DFT results

DFT-LDA run on monoclinic silicon phosphide [C2/m, #12], 2D sheet, 3 layers finished: electron affinity = 4.3 eV
WC run on orthorhombic perovskite strontium zirconate(001) surface [Pnma, #62], 8.6 Å film finished: electron affinity = 2.3 eV
GGA-PBEsol run on Sb2SeTe2, 2D sheet (remark: doubtful) finished: electron affinity = 4.3 eV
PBE+D3(BJ) run on rhombohedral SnSb2Se2Te2 [R3m, #160], 2D sheet, 2 layers (remark: doubtful) finished: electron affinity = 4.9 eV
HSEsol run on cubic cuprous oxide(111) surface [Pn-3m, #224], 9.8 Å film finished: electron affinity = 3.9 eV; vs experiment: Cu2O (Pn-3m): electron affinity = 3.1 eV (approximate value)
HSE06@PBE run on orthorhombic Hg2SiO4 [Fddd, #70], 2D sheet, 1 layer finished: electron affinity = 3.5 eV
GGA-PBE run on orthorhombic tridymite (silica) [C222_1, #20], (110) facet, 13.2 Å film finished: electron affinity = 4.9 eV; vs experiment: SiO2 (amorphous): electron affinity = 0.9 eV (300 K, approximate)
TPSS run on antifluorite potassium sulfide(111) surface, 17.0 Å film finished: electron affinity = 0.8 eV
vdW-DF run on vacancy-ordered double perovskite Rb2PdCl6 [Fm-3m], (111) surface, 11.4 Å film finished: electron affinity = 5.2 eV
DFT-LDA run on InTe [P63/mmc], sheet, 1 layer finished: electron affinity = 4.0 eV
HSE run on boron phosphide, 2D sheet finished: electron affinity = 4.1 eV
DFT-LDA run on Mg3NP [Pnma], (100) surface, 5.9 Å film finished: electron affinity = 2.5 eV
GGA-PBE run on rock-salt lead selenide(110) surface [Fm-3m, #225], 4.4 Å film finished: electron affinity = 3.2 eV; vs experiment: PbSe (Fm-3m): electron affinity = 4.2 eV
GGA-PBE run on SrCo2As2 [I4/mmm], (101) surface, 3.8 Å film finished: electron affinity = 4.3 eV
rev-vdW-DF2 run on hexagonal MoSeTe [P6_3mc, #186], 2D sheet, 1 layer (remark: doubtful) finished: electron affinity = 4.4 eV
rev-vdW-DF2 run on monoclinic Ge2BiSb3Te8 [Pm, #6], 2D sheet, 1 layer (remark: doubtful) finished: electron affinity = 5.0 eV